formula & system & theory & remark & infrared intensity per cell for polarization perpendicular to the surface [km/mol] \\
\hline
α-cristobalite SiO2(101) with 4.9 single silanols per nm² & band of the bend of OH bonded to Si (mixed with the Si-O stretch of OH bonded to Si; the higher in wavenumber of 2 such; one mode per cell) at the reacting site before the step O-HfCl3* + iPrOH → O-HfCl2(OiPr)* + HCl (earlier: HfCl4 binds at O-H and loses Cl as HCl), 1.6 nm² cell & rev-vdW-DF2 & not checked against measurements & 63 \\
β-Si3N4(0001) with 6.0 NH2 and 6.0 NH per nm² & band of the O-C stretch of CH3 bonded to O (2 modes per cell) at the reacting site after the step N-H* + Si(nPr)(OMe)3 → N-Si(nPr)(OMe)2* + MeOH, 1.5 nm² cell & r2SCAN+rVV10 & not checked against measurements; the product may have lower forms & 61 \\
a-InGaZnO$_{4}$ with 6.9 surface OH sites per nm² & band of the Sn-O stretch of O bonded to Ga, In and Sn (mixed with the In-O stretch of O bonded to Ga, In and Sn; Ga-O stretch of O bonded to Ga, In and Sn; one mode per cell) at the reacting site after the step O-SnMe3* + H2O → O-SnMe2(OH)* + CH4 (earlier: SnMe4 binds at O-H and loses Me as CH4), cell area 1.2 nm² & r2SCAN+rVV10 & not checked against measurements; one small patch, and a learned potential made the glass; the product may have lower forms & 1.1 \\
otherwise H-covered Si(001)-2×1 & band of the bend of SiH bonded to three Si (2 modes per cell) at the reacting site after the step Ge2H6(g) → Ge2H5* + H* (at the two atoms of one dimer (bare Si and bare Si)), 2.4 nm² cell & rev-vdW-DF2 & not checked against measurements; the product may have lower forms & 3.3 \\